DFT results

At the DFT-r2SCAN level, monoclinic C3 Nb4 Si3 V2 (C2/c) shows a closest V–C contact distance of 2.06 angstrom, a closest Nb–C contact distance of 2.19 angstrom and a closest V–Si contact distance of 2.54 angstrom.
According to r2SCAN+SOC, AgGaO2 (I-42d) has a spin splitting of the valence band of 45 meV, an energy separation of the spin-split conduction bands of 0.00 meV and a k-linear conduction-band spin-splitting coefficient of 0.08 eV Å.
At the DFT-r2SCAN level, orthorhombic Al4 Pt1 Rh1 Sr2 (Amm2) shows a closest Rh–Al contact distance of 2.53 angstrom, a closest Pt–Al contact distance of 2.56 angstrom, a closest Sr–Rh contact distance of 3.03 angstrom and a closest Sr–Pt contact distance of 3.07 angstrom.
At the DFT-r2SCAN level, orthorhombic Ag2 Al1 Ca6 (Fmmm) shows a density of states at the Fermi level of 0.58 per eV per atom.
According to DFT-r2SCAN, tetragonal Ga1 In4 Sc5 (P4/mmm) has a computed VBM–CBM gap of 0.00 eV.
At the DFT-r2SCAN level, monoclinic Ca1 S4 Ti2 (C2/m) shows a density of states at the Fermi level of 0.23 per eV per atom.
According to r2SCAN+rVV10, monoclinic As1 Ba4 (Cm) has an average net Bader charge per Ba atom of 0.52 e and an average net Bader charge per As atom of -1.96 e.
At the r2SCAN+rVV10 level, La5Zn2N2 (Ima2) shows an EFG tensor eigenvalue V_zz for Zn of 4.43 ×10²¹ V/m², a η of the EFG at Zn of 0.56, a Zn NQCC (absolute value) of 13.1 MHz and a max. NQR freq. (Zn) of 3.72 MHz.
At the DFT-r2SCAN level, rhombohedral Co3 Ni3 Si2 (R3m) shows an atomic volume of 10.6 A^3/atom.
According to DFT-r2SCAN, hexagonal Al1 Ni1 Sc1 (P6̄2m) has a computed VBM–CBM gap of 0.00 eV.
According to DFT-r2SCAN, monoclinic Au4 Zn3 Zr2 (C2/m) has an Im ε_inter at ħω = 3 eV of 13 and an Im ε_inter at ħω = 5 eV of 10.
According to DFT-r2SCAN, La2RhIrSn4 (Amm2) has a plasma energy of 4.28 eV, a Fermi-surface rms average of v_F of 6.39 ×10⁵ m/s, a ρ_0λ product of 17.6 ×10⁻¹⁶ Ω m², a lowest free-carrier plasma energy of 2.35 eV, a max. plasma freq. of 5.25 eV and a ρ_0λ along the best axis of 11.6 ×10⁻¹⁶ Ω m².
According to DFT-HSE06, cubic Fe1 Ga1 Nb1 Os1 (F4̄3m) has a computed VBM–CBM gap of 0.00 eV.
At the DFT-r2SCAN level, orthorhombic Mg1 P1 Pd2 (Pnma) shows an intensity reflection coefficient at 450 nm of 44 %, an intensity reflection coefficient at 550 nm of 47 %, an intensity reflection coefficient at 633 nm of 47 % and an intensity reflection coefficient at 650 nm of 48 %.
At the DFT-r2SCAN level, orthorhombic Al1 Ni1 Pt2 Zn2 Zr3 (Amm2) shows a shear modulus G of 56.5 GPa, an elastic modulus of 151 GPa, a Poisson's ratio ν of 0.34, a ρ_calc of 9.63 g cm⁻³, a bulk modulus B of 156 GPa and a universal elastic anisotropy index of 1.0.
According to DFT-r2SCAN, TiFeSi (Amm2) has a titanium 3d density of states at the Fermi energy per eV per titanium atom of 0.61, an iron 3d density of states at the Fermi energy per eV per iron atom of 0.52 and a silicon 3p density of states at the Fermi energy per eV per silicon atom of 0.13.